Compound  Symmetry  System  measured  Functional  Remark  Result
Ta2VMoC2  P3m1  neutral C self-interstitial (C_i), 24 atoms per supercell  -  DFT (r2SCAN)  -  largest shift of a host atom 0.149 Å
Pb2Cd2SSe3  P1  neutral O interstitial (O_i), 32 atoms per supercell  -  hybrid DFT (HSE06)  -  largest shift of a host atom 0.587 Å
As2O3  P21  sheet, 1 layer  bulk As2O3 (phase not stated): band gap 4.0 eV (approximate value)  HSE12  -  theoretical band gap 5.43 eV
LaScP2  R-3m  (11-20) surface, 11.9 Å film  -  DFT (PBEsol)  -  density of states within about 0.2 eV of the Fermi level 0.277 states/eV per atom
TaRhSi  Pnma  Ti on the Ta site (Ti_Ta), 1 out of 8  -  DFT (r2SCAN)  -  substitution energy -0.43 eV
Sc2HfRu3  P-3m1  Cu substituting for Ru (next to 1 Hf and 7 Sc), 1 in 18  -  BEEF-vdW  -  density of states within about 0.4 eV of the Fermi level 0.558 states/eV per atom
CaCo2P2  P4/nmm  (100) face, t_film = 3.8 Å  -  DFT-LDA  -  density of states within about 0.2 eV of the Fermi level 0.915 states/eV per atom; spin polarisation near the Fermi level -28.46 %; largest spin moment on one atom 0.774 μB
CaGeO3 perovskite  Pnma  S on the O site (S_O) (4-fold site), 1 out of 24  -  WC  doubtful: it includes the strain energy of another functional's geometry  substitution energy 4.35 eV
KRb5Br6  Cm  -  -  DFT (PBEsol)  -  longitudinal speed of sound in a polycrystal 2.602 km/s; transverse speed of sound in a polycrystal 1.401 km/s; elastic Debye temperature 137.1 K
LaYAl2O6  Imm2  neutral Y vacancy, 40-atom cell, from the pure elements  -  vdW-DF-cx  doubtful: it includes the strain energy of another functional's geometry  formation energy 12.89 eV
TaW4N5  Cm  -  -  DFT (r2SCAN)  -  lattice constant a 4.974 Å; lattice constant b 14.36 Å; lattice constant c 2.883 Å
ScSbS3  P21/m  two-dimensional structure, 2-layer slab  -  r2SCAN+rVV10  -  electron affinity 4.79 eV
Ga6P2AsSb3  P1  neutral Ga vacancy (site 1 of 6), 24-atom cell, from the pure elements  -  r2SCAN+SOC  doubtful: it includes the strain energy of another functional's geometry  formation energy 3.06 eV
La3Co2Ni4  C2/m  -  -  DFT (PBEsol)  -  density of states within about 0.2 eV of the Fermi level 0.875 states/eV per atom; shear modulus (Hill average) 31.90 GPa; Young's modulus (Hill average) 86.67 GPa; Poisson's ratio (Hill average) 0.359; longitudinal speed of sound in a polycrystal 4.314 km/s; transverse speed of sound in a polycrystal 2.025 km/s
Co3NiSiGe  Pmn21  (100) face, t_film = 7.4 Å  -  hybrid DFT (HSE06)  -  magnetic moment 0.87 μB per atom
VRh3  Pm-3m  Mo substituting for V, 1 in 8  -  PET-OMAD-S (machine-learned potential)  -  substitution energy 0.65 eV
SnGe  R3m  -  -  SOGGA  -  density of states within about 0.4 eV of the Fermi level 0.105 states/eV per atom
LaYInGa  P4mm  neutral La-on-Y antisite, 32-atom cell  -  r2SCAN+D3(BJ)-ATM+SOC  -  density of states within about 0.4 eV of the Fermi level 0.558 states/eV per atom
HfTaFe4  F-43m  neutral Ta-on-Fe antisite (Ta_Fe), 24-atom supercell, referenced to the pure elements  -  DFT (r2SCAN)  -  formation energy 0.80 eV
Ti4GeSi  P4/mcc  neutral Ti vacancy defect (Vac_Ti), 24 atoms per supercell  -  DFT (PBEsol)  -  density of states within about 0.4 eV of the Fermi level 0.890 states/eV per atom
CrIr2  P-62m  neutral Ir vacancy defect (Vac_Ir) (12-fold site), 27 atoms per supercell  -  r2SCAN+rVV10  -  density of states within about 0.4 eV of the Fermi level 0.931 states/eV per atom
InSb-IV  Cmcm  -  InSb (F-43m): formation enthalpy -7.44 kcal/mol (298 K)  hybrid DFT (HSE06)  doubtful: it includes the strain energy of another functional's geometry  formation energy -0.03 eV per atom
Rh4Cu  R-3m  -  -  DFT (r2SCAN)  -  volume 13.4 Å³ per atom
In3Te2  -  (11-20)-oriented film, slab thickness of about 9 Å  -  DFT (PBEsol)  -  work function 4.29 eV